Computed values

compound; space group; system; method; result
MoAl5; #182; neutral vacancy on the Al sublattice (site 2 of 3), 48-atom cell, Mo-rich; PET-OMat-S (machine-learned potential); defect formation enthalpy ΔHf 1.25 eV
ZrTaS4; P2/m; sheet, 2 layers; PBE; electronic density of states near the Fermi level (within about 0.2 eV) 0.355 states/eV per atom